Calculated properties

At the rev-vdW-DF2//r²SCAN+rVV10 level, the reaction O-AlMe(OiPr)* → O-AlHMe* + Me2C=O (β-hydride elimination; following O-H* + AlMe2(OiPr) → O-AlMe(OiPr)* + CH4; the grafted Al is bonded to one O and one OH of the surface) on α-cristobalite SiO2(101) with 4.9 Q3 silanols (single Si-OH) per nm² (1.63 nm² supercell) (remark: not checked against measurements) shows a ΔE_rxn (separated products) of 2.54 eV, an overall reaction energy to separated products, best site found of 2.38 eV, a reaction energy with products still adsorbed of 1.77 eV and an energy needed to release the adsorbed product into the gas phase of 0.77 eV.

According to RPBE//rev-vdW-DF2, the dissociation of adsorbed SiHF2 into adsorbed SiF2 and H on Ni/Si-terminated NiSi(010) (b < a < c setting) (remark: not checked against measurements) has a ΔEr (each adsorbed species calculated separately) of -0.41 eV.

At the r²SCAN+rVV10 level, the reaction [C2H5O]* + HfI4 → I* + [C2H5O]HfI3 at a full inhibitor layer of ethanol (bound by EtOH → C2H5O* + ½ H2; 5.7 per nm²), less one molecule per cell, on clean Ru(0001) surface (surface cell area 1.57 nm²) (remark: not checked against measurements) shows an E(adsorbed products) − E(separated reactants) of -2.58 eV.

At the rev-vdW-DF2//r²SCAN+rVV10 level, the etch step (*Si)2(*SiCl)Si• + XeF2(g) → (*Si)2(*SiCl)SiF + XeF(g) (the dangling bond taking F from XeF2) on chlorine-passivated Si(100)-2×1 surface with one chlorine atom on each dimer atom (cell area 1.18 nm²) (remark: not checked against measurements) shows a reaction energy ΔEr (free reactants → free products) of -2.91 eV, an energy of the adsorbed products relative to the separated reactants of -3.09 eV and an energy required to desorb the volatile reaction product of 0.18 eV.